Calculated properties

[r2SCAN shifted to the HSE06 gap] niobium(IV) diphosphate in Pca2_1: refractive index at long wavelengths = 1.81, electronic permittivity = 3.27, refractive index at 589 nm = 1.97, birefringence at long wavelengths = 0.058, birefringence at 589 nm = 0.593, onset of direct absorption at 1 per μm = 1.87 eV
[r2SCAN shifted to the HSE06 gap] Ag2HgF8 in P4/mcc: refractive index at long wavelengths = 1.84, electronic permittivity = 3.37, refractive index at 589 nm = 1.92, birefringence at long wavelengths = 0.180, birefringence at 589 nm = 0.213, Abbe number = 13
[r2SCAN+rVV10 shifted to the HSE06 gap] Ba3CdS9U2 in P-3m1: refractive index at long wavelengths = 2.55, electronic permittivity = 6.49, refractive index at 589 nm = 2.89, birefringence at long wavelengths = 0.011, birefringence at 589 nm = 0.092, onset of direct absorption at 1 per μm = 2.26 eV
[r2SCAN+rVV10 shifted to the HSE06 gap] Br6InPbTl2 in R3: refractive index at long wavelengths = 3.87, electronic permittivity = 15.0, refractive index at 589 nm = 2.17, birefringence at long wavelengths = 0.260, birefringence at 589 nm = 0.063, onset of direct absorption at 1 per μm = 0.65 eV
[r2SCAN+rVV10 shifted to the HSE06 gap] K2LiPaTe4 in P2/m: refractive index at long wavelengths = 2.56, electronic permittivity = 6.54, refractive index at 589 nm = 2.90, birefringence at long wavelengths = 0.328, birefringence at 589 nm = 0.879, onset of direct absorption at 1 per μm = 1.80 eV
[r2SCAN+rVV10 shifted to the HSE06 gap] CsSeO2F in P21/m: refractive index at long wavelengths = 1.65, electronic permittivity = 2.71, refractive index at 589 nm = 1.67, birefringence at long wavelengths = 0.152, birefringence at 589 nm = 0.165, Abbe number = 39
[r2SCAN+U+rVV10 shifted to the HSE06 gap] ClCrI2 in C2/m: refractive index at long wavelengths = 2.34, electronic permittivity = 5.48, refractive index at 589 nm = 2.73, birefringence at long wavelengths = 0.303, birefringence at 589 nm = 0.588, onset of direct absorption at 1 per μm = 2.21 eV
[r2SCAN shifted to the HSE06 gap] barium gallate in C2: refractive index at long wavelengths = 1.71, electronic permittivity = 2.91, refractive index at 589 nm = 1.73, birefringence at long wavelengths = 0.051, birefringence at 589 nm = 0.052, Abbe number = 40
[r2SCAN+rVV10 shifted to the HSE06 gap] RbCeCuSe3 in Cmcm: refractive index at long wavelengths = 2.61, electronic permittivity = 6.79, refractive index at 589 nm = 3.30, birefringence at long wavelengths = 0.459, birefringence at 589 nm = 1.018, onset of direct absorption at 1 per μm = 1.84 eV
[r2SCAN+U shifted to the HSE06 gap] CsCdUI6 in P312: refractive index at long wavelengths = 1.90, electronic permittivity = 3.60, refractive index at 589 nm = 2.05, birefringence at long wavelengths = 0.047, birefringence at 589 nm = 0.157, onset of direct absorption at 1 per μm = 2.23 eV
[r2SCAN shifted to the HSE06 gap] Ba2LaNbO6 in Pn-3: refractive index at long wavelengths = 2.05, electronic permittivity = 4.22, refractive index at 589 nm = 2.10, Abbe number = 30, onset of direct absorption at 1 per μm = 4.78 eV, computed onset above band gap = 0.22 eV
[r2SCAN+rVV10 shifted to the HSE06 gap] C14H16CuN8O10 in P-1: refractive index at long wavelengths = 1.68, electronic permittivity = 2.81, refractive index at 589 nm = 1.70, birefringence at long wavelengths = 0.263, birefringence at 589 nm = 0.284, Abbe number = 39